{"formula": "Sc on Hf's site near the interface of amorphous HfO2 on amorphous InGaZn4O7", "case": "0.7 Å into the amorphous HfO2 from interface 1, at a site bonded to 5 O", "xc": "r2SCAN meta-GGA", "remark": "one site in one model; a metastable level in HSE06; the same calculation in HSE06 missed its lab check", "defect level (0/-1) above E_V of a-InGaZn4O7 [eV]": 0.66}
{"formula": "substitutional N on an O site near the amorphous Al2O3/amorphous InGaZn4O7 interface", "case": "distance to interface 1 = 0.0 Å, in a-Al2O3, nearest neighbors 2 × Al, 2 × Zn", "xc": "TASK", "remark": "one site in one model; a metastable level in HSE06; the glass itself may hold the carrier; the same calculation in HSE06 missed its lab check", "defect level (0/-1) above E_V of a-InGaZn4O7 [eV]": 0.47}